Computed values

Compound & System & Functional & Remark & Result \\
\hline
an O vacancy near the interface of amorphous Al2O3 on amorphous InGa3Zn2O8 & 2.4 Å into the amorphous InGa3Zn2O8 from interface 1, at a site bonded to 2 Ga + 2 Zn & HSE & one site in one model; includes a wider rearrangement of the stack; not converged with the cell's size; a lower structure may be missing; this method missed its lab check & effective correlation energy U (charge +1) -0.53 eV \\
Si dangling bond backed by two C and one N near the nitrided SiO$_2$/4H-SiC(11-20) interface & 0.7 Å into the 4H-SiC from interface 1 & HSE & one site in one model; this method failed its lab check & effective correlation energy U (charge 0) 1.37 eV \\
interstitial molecular O$_2$ in amorphous indium zinc oxide (In:Zn = 1:2) & averaged over void-adjacent sites & HSE & a learned potential made the glass; not checked against measurements, and a related check on crystals missed & effective correlation energy U 0.41 eV \\
O vacancy close to the o-Hf$_{0.5}$Zr$_{0.5}$O$_2$(100)/a-SiO$_2$ heterointerface & 3.3 Å from interface 2 in a-SiO$_2$, coordinated by 2 Si & HISS & one site in one model; the same calculation in HSE06 missed its lab check & effective correlation energy U (charge +1) -1.43 eV \\
Ga on As's site near the interface of pseudomorphic Al0.25Ga0.75As on GaAs(001) & 4.9 Å into the Al0.25Ga0.75As from interface 1, at a site bonded to 1 Al + 3 Ga & HSE & one site in one model; not converged with the cell's size; this method missed its lab check & effective correlation energy U (charge +1) 0.22 eV \\
interstitial molecular O$_2$ in amorphous indium zinc oxide (In:Zn = 1:3) & averaged over void-adjacent sites & HSE & a learned potential made the glass; not checked against measurements, and a related check on crystals missed & effective correlation energy U 0.45 eV \\
O interstitial in amorphous In-Ga-Zn-O (In:Ga:Zn = 5:1:3) & settles as a peroxide anion when the defect charge is 0, O coordination 1.87 Å (Ga) and 2.20 Å (In), partner O coordination 1.98 and 2.07 Å (both Zn) & HISS & a learned potential made the glass; not checked against measurements, and a related check on crystals missed; a single hole may be bound too weakly; one site in one model & effective correlation energy U -0.74 eV \\
a Si vacancy near the interface of HfO2 on Si(001) & 1.7 Å into the Si from interface 1, the upper (001) face of Si against HfO2, at a site bonded to 4 Si & TASK & one site in one model; the carrier is trapped on other atoms nearby; not converged with the cell's size; the same calculation in HSE06 missed its lab check & effective correlation energy U (charge -1) 0.30 eV \\